| formula | method | remark | adatom adsorption energy, E_ads = E(slab+atom) − E(slab) − E(atom) [eV] |
|---|---|---|---|
| a single Ir adatom on Nb(110) | r2SCAN+rVV10 | this method missed its lab check on metal adatoms | -7.736 |
| a single Os adatom on monolayer 1T-ZrS2 | r2SCAN+rVV10 | this method missed its lab check on metal adatoms | -5.392 |
| S_1 on Mo(211) | PBEsol | not checked against measurements | -6.458 |
| single Ge adatom on H/Ru(0001) (θ_H = 1 ML in fcc hollows) | RPBE | not checked against measurements | -3.228 |
| single W atom adsorbed on a pseudomorphic Pd bilayer on Cu(100) | r2SCAN+rVV10 | this method missed its lab check on metal adatoms; a lower site may have been missed; the adatom is metastable, as it's lower once it enters or rearranges the surface; the adatom is partly embedded, or the surface buckles under it; the added element's arrangement is assumed | -7.670 |
| lone Co adatom on the Ag-alloyed Ta(110) surface, with Ag in 25% of top-layer sites | RPBE | the same calculation in r2SCAN+rVV10 missed its lab check on metal adatoms; functionals disagree on its spin; the added element's arrangement is assumed | -4.098 |
| Pt adatom on single-layer 1T-HfS₂ | rev-vdW-DF2 | the same calculation in r2SCAN+rVV10 missed its lab check on metal adatoms | -4.610 |
| single Ni adatom on 3%-biaxially-tensile-strained graphene | rev-vdW-DF2 | the same calculation in r2SCAN+rVV10 missed its lab check on metal adatoms; the program warned about an electronic state | -1.873 |
| a single Bi adatom on bare AlN(10-10) | rev-vdW-DF2 | the same calculation in r2SCAN+rVV10 missed its lab check on metal adatoms | -2.189 |
| Ta_1 on Pt(100) | r2SCAN+rVV10 | this method missed its lab check on metal adatoms; the adatom is metastable, as it's lower once it enters or rearranges the surface | -9.808 |
| single Au atom adsorbed on Si(111) with a monolayer of Cl (one atop each top-layer Si atom) | PBEsol | the same calculation in r2SCAN+rVV10 missed its lab check on metal adatoms; the adatom is metastable, as it's lower once it enters or rearranges the surface | -1.352 |
| N_1 on Zn(0001) | RPBE | not checked against measurements | -3.760 |